Calculated properties

Compound, Case, Theory, Remark, Result
clean Ir(111) single-crystal surface, "ordered monolayer of the carboxylic acid C5H10O2 (R-COOH → RCOO* + ½ H2, R = butyl), 5.24 molecules per nm², 1 per cell", r2SCAN+rVV10 on rev-vdW-DF2 geometries, this kind of calculation missed its lab check; such changes were mostly too negative, ΔWF upon coating -2.32 eV
bare wurtzite ZnO(10-10), "ordered monolayer of the phosphonic acid C12H27O3P (R-PO(OH)2 → RPO3H* + H*, R = dodecyl, H* on a surface anion), 2.98 molecules per nm², 1 per cell", optB88-vdW on rev-vdW-DF2 geometries, this kind of calculation missed its lab check; such changes were mostly too negative, "work function change upon coating (vacuum level shift, no band bending) -0.61 eV"
clean Ag(111) single-crystal surface, "ordered monolayer of the carboxylic acid C7HF5O2 (R-COOH → RCOO* + ½ H2, R = pentafluorophenyl), 3.47 molecules per nm², 2 per cell", optB88-vdW on rev-vdW-DF2 geometries, this kind of calculation missed its lab check; such changes were mostly too negative; noisy by about 0.05 eV, ΔWF upon coating 1.16 eV
bare GaN(10-10) surface, "ordered monolayer of C6H6O (R-OH → RO* + H*, R = phenyl, H* on a surface anion), 3.04 molecules per nm², 1 per cell", rev-vdW-DF2, this kind of calculation missed its lab check; such changes were mostly too negative, "work function change upon coating (vacuum level shift, no band bending) -0.89 eV"